formula	space group	case	functional	remark	result
surface Al(C2H5)3 splitting into Al(C2H5)2 and C2H5, all adsorbed, on Al/Ni-terminated NiAl(110) precovered with 2.4 acac per nm²	-	1.64 nm² cell, acac: acetylacetonate	RPBE//rev-vdW-DF2	the reactant is unbound in this method, so this means little	activation barrier from the adsorbed reactant 0.04 eV
atomic H on Al–Ir-terminated IrAl(110) in the presence of 8.8 adsorbed CH3 per nm²	-	1.02 nm² cell	optB88-vdW//rev-vdW-DF2	the same calculation in rev-vdW-DF2 missed its lab check on clean surfaces	formation energy (against H2(g)) -0.29 eV; change in adsorption energy from the clean surface (positive if weaker) 0.28 eV
rutile SnO2	P42/mnm	vanadium (V, which isn't a vacancy) on Sn's site, net spin 1 μB at charge +2 and 0 μB at charge +1	HISS + one-dimensional multiphonon theory with HSE06 coupling	such values missed their lab check badly, and real capture can be far faster	direct multiphonon capture cross-section at 300 K (hole capture at charge +1) 1.6e-18 cm²
pseudomorphic double layer of copper on the (110) surface of molybdenum	-	-	PBEsol	the added element's arrangement is assumed	work function 4.40 eV